{"formula": "low-density a-InGaZnO4 (ρ = 5.24 g/cm³)", "case": "O atom (bonded to 2 In and 1 Ga; 3.17 Å from the defect) at interstitial H (charge -1; as a hydroxyl; nearest metals Zn at 2.5 Å, In at 2.5 Å, In at 2.6 Å, Zn at 2.6 Å and In at 3.6 Å)", "xc": "r2SCAN", "remark": "not checked against measurements; a learned potential made the glass; metals trap two of the electrons, and in HSE06 such forms are almost never as stable as charge +1; includes a lasting rearrangement of the glass; without the cell's charged background, about 0.2 eV higher per unit of positive charge; with the core hole its sign may differ", "initial-state contribution to the O 1s binding energy shift from the average over O atoms in the defect-free film [eV]": -0.19, "O 1s BE shift (initial state only, same atom, defective minus pristine) [eV]": -0.43}